Simulation summary

Calculations on PbCu$_{2}$SrSb$_{2}$ [P$\bar{3}$m1] with PBEsol (remark: without LO-TO splitting) yield a maximum zone-center phonon frequency (no LO-TO splitting) of 191 cm-1. With r2SCAN+rVV10, we obtain for GaIrFe$_{6}$ [R$\bar{3}$m] a N(E) within ~0.2 eV of E$_{F}$ of 0.493 states/eV per atom, a spin polarization ratio near the Fermi energy of -30.02 % and a maximum local spin moment of 2.976 μ_B. With SevenNet-l3i5 (machine-learned potential), we obtain for SnCdPb$_{2}$Te$_{4}$ [P2/m] a G$_{VRH}$ of 19.29 GPa, a Young's modulus (Voigt–Reuss–Hill average) of 49.79 GPa, a Hill-averaged Poisson ratio of 0.290, a longitudinal acoustic velocity (polycrystalline average) of 2.997 km/s, a polycrystalline transverse sound velocity of 1.629 km/s and a θ$_{D}$ from elastic constants of 168.7 K. With PBEsol, we obtain for Au$_{5}$AgCo [R3m] (NM calculation) a N(E) within ~0.4 eV of E$_{F}$ of 0.869 states/eV per atom and an E − E(FM start) of 350.7 meV per Co atom.